According to RPBE on r²SCAN geometries, Si dissolved in Ti (titanium) (P6$_{3}$/mmc) (remark: the same calculation in r2SCAN missed its lab check) has an equilibrium interstitial diffusion activation energy Q, measured from its lowest-energy site of 2.51 eV.